Calculated properties

tetragonal ordered LiAl₀.₅Ga₀.₅I₄ in No. 121 was studied in HSE06+D3(BJ), where its computed energy gap equals 0.3 eV.